First-principles data

Task: estimate the HSE06 on r2SCAN geometries result for a Zn atom (bonded to 3 O; to 4 O without the defect; 3.33 Å from the defect) at an O vacancy holding one H (charge +1; as H on metal; the missing O was bonded to 4 Zn; nearest metals Zn at 2.1 Å, Zn at 2.3 Å, Zn at 2.4 Å, Zn at 2.6 Å and Zn at 3.3 Å) in amorphous 1:1:4 indium-gallium-zinc oxide (remark: such values missed their lab check; a learned potential made the glass; includes a lasting rearrangement of the glass).
Answer: C_Q(⁶⁷Zn) 51.4 MHz

Q: What does DFT (PBEsol) give for the Σ41 (338)[1-10] symmetric tilt grain boundary in bcc Mo (remark: the same calculation in r2SCAN missed its lab check)?
A: The GB energy is 1.837 J/m^2.

Task: estimate the DD-RSH-CAM result for Mo(Y) in trigonal YOF (remark: less sure for a partly filled d or f shell; a charge may not be stable; an unsure finite-size correction; the carriers may be the host's own; the host's gap may be too wide).
Answer: transition level (-4/-5) above Ev 8.39 eV and transition level (-4/-5) below Ec 0.14 eV

Q: What does r2SCAN+rVV10 give for an m-ZrO2 (-101) slab in vacuum (P21/c, 8 cation layers) (with 3 H2O taken up on each face per 35 Å² cell) (remark: not checked against measurements)?
A: The out-of-plane distance between metal-ion layers 1 and 2, numbered from each free surface and averaged over the two is 2.053 angstrom, the out-of-plane distance between metal-ion layers 2 and 3, numbered from each free surface and averaged over the two is 2.002 angstrom, the out-of-plane distance between metal-ion layers 3 and 4, numbered from each free surface and averaged over the two is 1.990 angstrom and the out-of-plane distance between metal-ion layers 4 and 5, numbered from each free surface and averaged over the two is 2.002 angstrom.

Task: estimate the rev-vdW-DF2 result for the dissociation of adsorbed BBB into adsorbed B2 and B on the Al/Rh-terminated RhAl(110) surface (remark: not checked against measurements).
Answer: energy change of the surface reaction, each species adsorbed on its own 0.53 eV

Q: What does transition-state theory on r2SCAN+rVV10 give for aniline adsorbed on a-HfO2 (F coverage: 6.7 nm⁻²) (1.19 nm² cell, gas at 10 Pa) (remark: not checked against measurements; includes a rearrangement of the surface; one patch of a glass that a learned potential made; the slab has a lower form)?
A: The common logarithm of the fraction of sites occupied by the intact molecule at equilibrium at 250 °C, disregarding reactions is -0.1.

Q: What does PBEsol on HSE06 geometries give for a nearest-neighbor Zr(Si)–V(O) pair in α-quartz SiO2 (charge -1, spin 1/2, about C1 symmetry, nucleus: Zr with 3 O at 1.98 to 2.01 Å, part of the defect and with the most spin) (remark: not checked against measurements)?
A: The ⁹¹Zr quadrupole coupling constant CQ is 39.2 MHz.

Q: What does DD-RSH-CAM give for interstitial P in zinc-blende AlAs in F-43m (remark: a lower state may be missing; a charge may not be stable; the guest may have taken a host atom's site; a further charge may be stable; this method missed its lab check)?
A: The highest thermodynamically stable charge state is 1 e.

Q: What does a collision-limit estimate on ωB97M(2)//PBE0-D3(BJ) give for the gas-phase reaction Mo(CO)5(PH3) → Mo(CO)5 + PH3 (remark: not checked against measurements)?
A: The maximum possible log10 k∞ at 200 °C, k∞ in s⁻¹ is 0.1, the maximum possible log10 k∞ at 300 °C, k∞ in s⁻¹ is 2.9 and the maximum possible log10 k∞ at 400 °C, k∞ in s⁻¹ is 5.0.

Task: estimate the r2SCAN meta-GGA result for a Zn atom (bonded to 4 O; 2.12 Å from the defect) at an O vacancy (charge +2; the missing O was bonded to 1 Ga and 3 Zn; nearest metals Zn at 2.1 Å, Zn at 2.2 Å, Zn at 2.3 Å, Ga at 2.4 Å and Zn at 3.5 Å) in amorphous Ga-Zn oxide (Ga:Zn = 1:5) (remark: not checked against measurements; a learned potential made the glass; includes a lasting rearrangement of the glass; without the cell's charged background, about 0.2 eV higher per unit of positive charge; with the core hole its sign may differ).
Answer: initial-state Zn 1s core-level shift (CLS) from the mean Zn binding energy in the defect-free film 0.63 eV and defect-induced initial-state shift in the Zn 1s binding energy of the same atom 0.60 eV

Task: estimate the optB88-vdW//rev-vdW-DF2 result for AlH2(CH3) adsorbed on Al/Ni-terminated NiAl(110) (remark: the same calculation in rev-vdW-DF2 missed its lab check on binding energies).
Answer: G_ads (harmonic), 10 Pa, 200 °C -0.75 eV, G_ads (harmonic), 10 Pa, 300 °C -0.48 eV and G_ads (harmonic), 10 Pa, 400 °C -0.22 eV

Task: estimate the harmonic transition-state theory on rev-vdW-DF2 result for CCHCH2CHCCHCH2CO* → CCHCH2CHCCCH2CO* + H* on Ir(111) (remark: this method missed its lab check on barriers).
Answer: decadic logarithm of the forward rate coefficient in s⁻¹ at 200 °C 8.1, decadic logarithm of the forward rate coefficient in s⁻¹ at 300 °C 9.1, decadic logarithm of the forward rate coefficient in s⁻¹ at 400 °C 9.8 and log10 of the reverse rate constant in s⁻¹ at 300 °C, per site at unit coverages 6.7